At the r²SCAN level, V2Mn3CoGa2 (space group R3m) shows a magnetic moment at the Co site of 1.58 μB. According to r²SCAN+U, trigonal KCoTeO6 (space group P312) has a magnetic moment at the Co site of 1.60 μB and a magnetic moment at the O site of 0.04 μB. According to r²SCAN, CeAg3F8 (space group R-3m) has a magnetic moment at the Ag site of 0.24 μB. According to r²SCAN, RbCuCrTeSeS (space group P21/m) has a magnetic moment at the Cu site of -0.08 μB, a magnetic moment at the Cr site of 2.76 μB, a magnetic moment at the Te site of -0.08 μB, a magnetic moment at the Se site of -0.09 μB and a magnetic moment at the S site of -0.12 μB. According to r²SCAN, tetragonal RhPd6Au (space group P4/mmm) has a magnetic moment at the Rh site of 1.37 μB and a magnetic moment at the Au site of 0.05 μB. According to r²SCAN+rVV10, triclinic C9H10EuNO12 (space group P-1) has a magnetic moment at the Eu site of 5.98 μB. At the r²SCAN+U+rVV10 level, Mn(BF4)2 (space group C2/m) shows a magnetic moment at the Mn site of 4.29 μB. At the r²SCAN level, monoclinic Rb3NpF6 (space group P21/c) shows a magnetic moment at the Np site of 3.42 μB. At the r²SCAN level, Ti3NbZn2 (space group Cmmm) shows a magnetic moment at the Nb site of 0.06 μB. According to r²SCAN+U, orthorhombic TiNbO4 (space group Cmmm) has a magnetic moment at the Ti site of 0.46 μB and a magnetic moment at the Nb site of 0.21 μB. At the r²SCAN+U+rVV10 level, triclinic CaCr2F12 (space group P-1) shows a magnetic moment at the Cr site of 0.84 μB. According to r²SCAN, tetragonal Fe4CoRhSi2 (space group P-4m2) has a magnetic moment at the Co site of 1.31 μB, a magnetic moment at the Rh site of 0.28 μB and a magnetic moment at the Si site of -0.06 μB. According to r²SCAN, tetragonal Mn3Rh4Si (space group I4/mmm) has a magnetic moment at the Rh site of 0.48 μB and a magnetic moment at the Si site of -0.05 μB. At the r²SCAN+U level, Ag3UI2F6 (space group C2/m) shows a magnetic moment at the U site of 0.88 μB. According to r²SCAN, monoclinic RbAm(CO3)2 (space group C2/c) has a magnetic moment at the Am site of 5.52 μB. According to r²SCAN, tetragonal FeNi2Pt (space group I4/mmm) has a magnetic moment at the Fe site of 3.26 μB, a magnetic moment at the Ni site of 0.84 μB and a magnetic moment at the Pt site of 0.38 μB. According to r²SCAN+rVV10, orthorhombic K2EuMgSb2 (space group Pmc21) has a magnetic moment at the Eu site of 6.91 μB. At the r²SCAN level, rhombohedral Li4Ce3AgSe8 (space group R-3m) shows a magnetic moment at the Ce site of 0.49 μB. At the r²SCAN level, monoclinic CaAc2RhO6 (space group P21/c) shows a magnetic moment at the Rh site of 0.55 μB. According to r²SCAN+U+rVV10, trigonal CsMnAcBr6 (space group P-31c) has a magnetic moment at the Mn site of 4.58 μB. At the r²SCAN+U level, monoclinic CuNiV4O12 (space group C2) shows a magnetic moment at the Cu site of 0.69 μB and a magnetic moment at the Ni site of 1.68 μB. At the r²SCAN+rVV10 level, rhombohedral MnHf3Te8 (space group R-3m) shows a magnetic moment at the Mn site of 3.87 μB. According to r²SCAN, hexagonal Co5Ni (space group P-62m) has a magnetic moment at the Ni site of 0.75 μB. According to r²SCAN, RbCu2F4 (space group I41/a) has a magnetic moment at the Cu site of 0.41 μB and a magnetic moment at the F site of 0.05 μB.